DFT results

cubic ScAl in Pm-3m, La diffusion by exchange with a vacancy, starting from La on Al's site and a vacancy of Al, whose lowest pair has La moved to Sc's site by PBEsol on r2SCAN geometries (remark: not checked against measurements; the whole cell distorts, so it may depend on the cell's size; an upper bound; activation energies built on it missed their lab check) -> activation energy for migration in three dimensions 3.03 eV, highest saddle-point energy for solute jumps, relative to the most stable solute–vacancy pair 1.75 eV
orthorhombic RhSi in Pnma, Y diffusion by exchange with a vacancy, on Rh's site, paired with a vacancy of Rh, axes b < a < c by RPBE on r2SCAN geometries (remark: not checked against measurements; an upper bound; activation energies built on it missed their lab check) -> energy barrier for migration parallel to [010] 2.19 eV, upper limit on the migration energy for diffusion in all three dimensions 2.67 eV
diffusion of the interstitial C along the coincidence interface of NiAl(110) with O-terminated α-quartz SiO2(0001), matched at 15:8 surface cells, rotated by 30°, SiO2 strained by 2.9% and 0.8% by PBEsol (remark: the same calculation in r2SCAN missed its lab check; an idealized interface; some host atoms leave their sites in the lowest form) -> migration activation energy E_a,m parallel to [001] 1.33 eV, migration activation energy E_a,m parallel to [1-10] 1.33 eV, lowest-direction migration energy relative to bulk 0.91 eV, migration barrier in the easiest direction minus the bulk's, plus the segregation energy -1.19 eV
RhAl in Pm-3m, Ir migration by the vacancy mechanism, starting from Ir on Al's site and a vacancy of Al, whose lowest pair has Ir moved to Rh's site by RPBE on r2SCAN geometries (remark: not checked against measurements; an upper bound; activation energies built on it missed their lab check) -> activation energy for migration in three dimensions 2.10 eV, highest saddle-point energy for solute jumps, relative to the most stable solute–vacancy pair 1.78 eV
diffusion of the O self-interstitial along the (01-12) twin boundary in corundum Al2O3, charge -2 by HSE06 (remark: the same calculation in r2SCAN missed its lab check; no finite-size charge correction) -> migration activation energy E_a,m parallel to [2-1-10] 1.06 eV, migration activation energy E_a,m parallel to [01-1-1] 0.47 eV, lowest-direction migration energy relative to bulk -0.04 eV
cubic Mo3Si in Pm-3n, Li diffusion by exchange with a vacancy, on Mo's site, paired with a vacancy of Mo by RPBE on r2SCAN geometries (remark: not checked against measurements; activation energies built on it missed their lab check) -> activation energy for migration in three dimensions 2.24 eV, highest saddle-point energy for solute jumps, relative to the most stable solute–vacancy pair 1.13 eV
monoclinic ZrO2 in P2_1/c, Co interstitial migration, path: the lowest for long-range travel along one line, charge +2 by r2SCAN (remark: a change of spin could lower the barrier; not checked against measurements) -> migration energy barrier 3.23 eV
cubic TaC in Fm-3m, Rh diffusion by exchange with a vacancy, on C's site, paired with a vacancy of C by RPBE on r2SCAN geometries (remark: not checked against measurements; activation energies built on it missed their lab check) -> activation energy for migration in three dimensions 2.83 eV, highest saddle-point energy for solute jumps, relative to the most stable solute–vacancy pair 1.96 eV